First-principles data

At the r2SCAN molecular dynamics level, the recoil ejection of AlF from the surface of initially bare Al(110), then modified (added F: 6.7 per nm²) (kick along the outward normal to the group AlF as a whole with ligands that it shared with its neighbours, which has 7 Al-Al and 1 F-Al bonds to the surface and whose Al lies 3.85 Å below the highest atom, 0.90 nm² cell at 0 K, one trajectory after a recoil of 4.446 eV) shows a perpendicular kinetic energy E⊥ of AlF at 226.79 fs of 0.15 eV, a perpendicular kinetic energy E⊥ of AlF at 295.44 fs of 0.09 eV, a perpendicular kinetic energy E⊥ of AlF at 383.71 fs of 0.06 eV, a perpendicular kinetic energy E⊥ of AlF at 485.05 fs of 0.06 eV and a perpendicular kinetic energy E⊥ of AlF at 576.58 fs of 0.08 eV.